titanium monoxide (P-62m, No. 189), Fe at the Ti position (FeTi) (6-fold site), 1/18 substitution; HISS; maximum atom-resolved spin moment: 3.515 μB
Ca2PdAl3 (10-10) (P6_3/mmc, No. 194), 14.5 Å thick film; vdW-DF3-opt2 (remark: doubtful: it includes the strain energy of another functional's geometry); E_surf: 0.98 J/m^2
Pt2NiCu9 (Cmmm, No. 65), neutral B interstitial defect (B_i), supercell size: 24 atoms; r2SCAN; average DOS within approximately ±0.4 eV of the Fermi level: 0.322 states/eV per atom
Sn8Ge2S9Se (P1, No. 1), neutral Se on the S site (SeS) (site 2 of 9), supercell size: 40 atoms; MS-B86bl (remark: doubtful: the k-points may have missed a band edge, or a crossing of bands); theoretical energy of the lowest unoccupied state relative to the highest occupied state: 0.098 eV
Ge8SiC (Imm2, No. 44), Sb at the Si position (SbSi), 1/5 substitution; r2SCAN+rVV10 (remark: doubtful: it includes the strain energy of another functional's geometry); substitution energy E_sub: 0.83 eV
Ba6Ni2S3O5 (C2, No. 5); PBEsol; cell volume per atom: 22.2 Å³/atom
CsNa2H2F (Immm), neutral F vacancy, 30-atom cell, from the pure elements; PBEsol; ΔE_f: 5.92 eV
HfZrTiSe6 (P312); vdW-DF-cx (remark: doubtful: it includes the strain energy of another functional's geometry); mixing energy relative to Hf2TiSe6 and Zr2TiSe6 in the P-31m structure: -0.086 meV per atom
Y2Pd3Ga4Al (P-4m2, No. 115); rSCAN; average DOS within approximately ±0.4 eV of the Fermi level: 0.467 states/eV per atom
HfW2TiO8 (Imm2, No. 44), neutral W vacancy (VW) (site 1 of 2), 36-atom simulation cell, with respect to the elemental phases; PBEsol; ΔE_f: 0.03 eV
SnGe11 (R3, No. 146), neutral Ge vacancy (VGe) (site 4 of 7), Sn-rich case, periodic cell with 48 atoms; HSE06 (remark: doubtful: it includes the strain energy of another functional's geometry); ΔE_f: 2.87 eV
L10 VPt (110), 5.7 Å thick film; WC; vacuum work function: 4.81 eV